First-principles data

## amorphous SiO2 with 4.1 OH per nm², C atom (in C6H16HfN2; bonded to 3 H and N; one of 2 alike) of the adsorbed product of the step O-H* + O-Hf(NEtMe)3* → (O)2Hf(NEtMe)2* + HNEtMe (earlier: Hf(NEtMe)4 binds at O-H and loses NEtMe as HNEtMe), coverage 0.69 per nm²
PBEsol ΔSCF on r2SCAN+rVV10 geometries results
remark: not checked against measurements; one small patch, and a learned potential made the glass; the surface is metastable, as it has a lower form; the product may have lower forms
core-level C 1s binding-energy shift (relative to C bonded to 3 H and N in gaseous Hf(NEtMe)4): 0.18 eV

## amorphous Al2O3 with a surface OH density of 7.2 nm⁻², C atom (in C12H31N4W; bonded to N and 3 C; one of 2 alike) of reacted W(NtBu)2(NMe2)2 (turned into C12H31N4W (with H from the slab, on O)), coverage 0.45 × 10¹⁴ cm⁻²
r2SCAN ΔSCF on r2SCAN+rVV10 geometries results
remark: not checked against measurements; one small patch, and a learned potential made the glass; the surface is metastable, as it has a lower form; other products may be lower
core-level C 1s binding-energy shift (relative to C bonded to N and 3 C in gaseous W(NtBu)2(NMe2)2): 0.38 eV
initial-state part of the C 1s shift (relative to C bonded to N and 3 C in gaseous W(NtBu)2(NMe2)2): 0.86 eV
final-state (screening) part of the C 1s shift (relative to C bonded to N and 3 C in gaseous W(NtBu)2(NMe2)2): -0.48 eV

## adsorbate-free Ru(0001), C atom (bonded to 3 C and Pt) of intact adsorbed Pt(MeCp)Me3, coverage 0.99 × 10¹⁴ cm⁻²
r2SCAN ΔSCF on r2SCAN+rVV10 geometries results
remark: not checked against measurements; partly dissociated, with a bond stretched by over 18%; at best metastable, as a reacted form is lower
core-level C 1s binding-energy shift (relative to C bonded to 3 C and Pt in gaseous Pt(MeCp)Me3, after adding the adsorbate-free surface's work function): -1.03 eV
initial-state part of the C 1s shift (relative to C bonded to 3 C and Pt in gaseous Pt(MeCp)Me3, after adding the adsorbate-free surface's work function): 1.43 eV
final-state (screening) part of the C 1s shift (relative to C bonded to 3 C and Pt in gaseous Pt(MeCp)Me3, after adding the adsorbate-free surface's work function): -2.46 eV

## NH2/H-terminated Si(100)-(2×1) (one of each per dimer, all NH2 on the same side of the dimer row), C atom (in C2H4O2; bonded to 2 O and C, and to Si of the surface) of reacted acetic acid (inserted into a surface Si-Si bond), coverage 0.85 × 10¹⁴ cm⁻²
PBEsol ΔSCF on r2SCAN+rVV10 geometries results
remark: not checked against measurements; other products may be lower
core-level C 1s binding-energy shift (relative to C bonded to 2 O and C in gaseous AcOH): -3.80 eV